We ran DFT (r2SCAN) on Y3Mg3Pd2Cu [P-62m] and found that its width of the hyperbolic region is 0.00 eV and its average interband ε₂ between 800 and 2500 nm is 43.
We ran DFT (r2SCAN) on the hafnium nickel tin antimonide Hf10NiSnSb4 [I422, #97] and found that its width of the hyperbolic region is 0.00 eV and its average interband ε₂ between 800 and 2500 nm is 40.
When Mg14SiBi [P-6m2, #187] is calculated with DFT (r2SCAN), the width of the hyperbolic region is 0.00 eV and the average interband ε₂ between 800 and 2500 nm is 77.
When Y5ZrIr6 intermetallic [Cmmm, #65] is calculated with DFT (r2SCAN), the width of the hyperbolic region is 0.00 eV and the average interband ε₂ between 800 and 2500 nm is 43.
We ran DFT (r2SCAN) on BaLaMg6 intermetallic [Amm2, #38] and found that its width of the hyperbolic region is 0.00 eV and its average interband ε₂ between 800 and 2500 nm is 39.
When Ca3MgRh8 [R3m] is calculated with DFT (r2SCAN), the width of the hyperbolic region is 0.00 eV and the average interband ε₂ between 800 and 2500 nm is 55.
We ran DFT (r2SCAN) on Ba2AgZn3 intermetallic [Cm, #8] and found that its width of the hyperbolic region is 0.00 eV and its average interband ε₂ between 800 and 2500 nm is 37.
When YRuAl intermetallic [Pnma, #62] is calculated with DFT (r2SCAN), the width of the hyperbolic region is 0.00 eV and the average interband ε₂ between 800 and 2500 nm is 40.
When Zn4Ga3Al intermetallic [C2/m, #12] is calculated with DFT (r2SCAN), the width of the hyperbolic region is 0.00 eV and the average interband ε₂ between 800 and 2500 nm is 72.
We ran DFT (r2SCAN) on Y3ZrCu4 [P4/mmm] and found that its width of the hyperbolic region is 0.00 eV and its average interband ε₂ between 800 and 2500 nm is 39.
We ran DFT (r2SCAN) on La8AuSn2 [C2/m] and found that its width of the hyperbolic region is 0.00 eV and its average interband ε₂ between 800 and 2500 nm is 44.
When Sr3Cu2In7 intermetallic [R-3m, #166] is calculated with DFT (r2SCAN), the width of the hyperbolic region is 0.00 eV and the average interband ε₂ between 800 and 2500 nm is 42.
We ran DFT (r2SCAN) on La2Cu2In intermetallic [P4/mbm, #127] and found that its width of the hyperbolic region is 0.00 eV and its average interband ε₂ between 800 and 2500 nm is 39.
We ran DFT (r2SCAN) on CaRh3Zn2 [P6/mmm] and found that its width of the hyperbolic region is 0.00 eV and its average interband ε₂ between 800 and 2500 nm is 61.
When Y3Au4Zn7 intermetallic [C2/m, #12] is calculated with DFT (r2SCAN), the width of the hyperbolic region is 0.00 eV and the average interband ε₂ between 800 and 2500 nm is 49.
We ran DFT (r2SCAN) on Mg2Pt5Si [Pbam] and found that its width of the hyperbolic region is 0.00 eV and its average interband ε₂ between 800 and 2500 nm is 44.
When the barium lanthanum yttrium selenide Ba2LaYSe4 [P2/m, #10] is calculated with r2SCAN+rVV10, the width of the hyperbolic region is 0.00 eV and the average interband ε₂ between 800 and 2500 nm is 1.9.
When the manganese telluride Mn2Te3 [P63/mcm, #193] is calculated with DFT (r2SCAN), the width of the hyperbolic region is 0.00 eV and the average interband ε₂ between 800 and 2500 nm is 34.
We ran DFT (r2SCAN) on SrPdPtIn2 intermetallic [P4/nmm, #129] and found that its width of the hyperbolic region is 0.00 eV and its average interband ε₂ between 800 and 2500 nm is 40.
We ran DFT (r2SCAN) on TiNi3Zn2 intermetallic [P4/mmm, #123] and found that its width of the hyperbolic region is 0.00 eV and its average interband ε₂ between 800 and 2500 nm is 41.
When Zr4BiN2S [P-6m2, #187] is calculated with DFT (r2SCAN), the width of the hyperbolic region is 0.00 eV and the average interband ε₂ between 800 and 2500 nm is 38.
When MgMoRh6 intermetallic [P4/mmm, #123] is calculated with DFT (r2SCAN), the width of the hyperbolic region is 0.00 eV and the average interband ε₂ between 800 and 2500 nm is 68.
We ran DFT (r2SCAN) on TiCoCu intermetallic [Cmcm, #63] and found that its width of the hyperbolic region is 0.00 eV and its average interband ε₂ between 800 and 2500 nm is 45.
We ran DFT (r2SCAN) on SmZnGa [P63/mmc] and found that its width of the hyperbolic region is 0.02 eV and its average interband ε₂ between 800 and 2500 nm is 34.